Computed values

| crystal | symmetry | functional | remark | formation enthalpy [eV per atom] |
|---|---|---|---|---|
| RuPdGeSi | Pmn2<sub>1</sub>, no. 31 | SevenNet-l3i5 (machine-learned potential) | - | -0.46 |
| In<sub>2</sub>ZrCl<sub>6</sub> | C2/m, no. 12 | PET-MAD-S 1.6 (machine-learned potential) | doubtful | -1.66 |
| Cs<sub>2</sub>Mg<sub>2</sub>KTlTe<sub>4</sub> | Cm, no. 8 | PET-OMAD-S (machine-learned potential) | - | -0.87 |
| NbWMoSe<sub>6</sub> | Cm, no. 8 | rVV10 | - | -0.61 |
| TiVSn2S8 | P2/m | DFT (r2SCAN) | doubtful: it includes the strain energy of another functional's geometry | -0.81 |
| LuLaO<sub>2</sub> | R-3m, no. 166 | WC | doubtful: it includes the strain energy of another functional's geometry | -3.07 |
| scandium monoselenide | P6<sub>3</sub>/mmc, no. 194 | DFT (LDA) | - | -1.78 |
| SrMgH<sub>4</sub> | Cmc2<sub>1</sub>, no. 36 | DFT (r2SCAN) | - | -0.49 |
| GeBi<sub>2</sub>Se<sub>4</sub> | R3m, no. 160 | TPSS | doubtful: it includes the strain energy of another functional's geometry | -0.35 |
| Nb<sub>2</sub>WS<sub>4</sub>Se<sub>2</sub> | Cm, no. 8 | DFT (LDA) | doubtful: it includes the strain energy of another functional's geometry | -1.04 |
| Sr3Al2Sn2 | Immm | DFT (PBEsol) | - | -0.54 |
| BaSrSeTe | R3m, no. 160 | PET-OMAD-S (machine-learned potential) | - | -1.88 |
| HgGeS | P3m1 | DFT (LDA) | doubtful: it includes the strain energy of another functional's geometry | -0.11 |
| PbSbO2Cl | Cmcm | DFT (LDA) | - | -1.42 |
| YGa4 | Imma | PET-OMat-S (machine-learned potential) | - | -0.42 |
| Ti8Si | I4/mmm | PET-OMat-S (machine-learned potential) | - | -0.17 |
| MgZrSb | I4/mmm, no. 139 | r2SCAN+SOC | doubtful: it includes the strain energy of another functional's geometry | -0.59 |
| BaMgGe | Pnma, no. 62 | DFT (PBEsol) | - | -0.52 |
| LaNi2SbC | Cmcm | BEEF-vdW | - | -0.33 |
| Na<sub>4</sub>C<sub>4</sub>P<sub>3</sub>N | Fmm2, no. 42 | optB88-vdW | doubtful: it includes the strain energy of another functional's geometry | 0.30 |
| Pd<sub>2</sub>SeS<sub>3</sub> | P2<sub>1</sub>, no. 4 | r2SCAN+rVV10 | doubtful: it includes the strain energy of another functional's geometry | -0.36 |
| Ag<sub>3</sub>Pt<sub>2</sub>Cu<sub>3</sub> | C2/m, no. 12 | DFT (PBEsol) | - | 0.03 |
| RhIn<sub>6</sub> | P4/mmm, no. 123 | r2SCAN+SOC | - | -0.14 |
| Y<sub>2</sub>Pd<sub>5</sub>Si<sub>2</sub> | P4/mmm, no. 123 | DFT (r2SCAN) | - | -0.99 |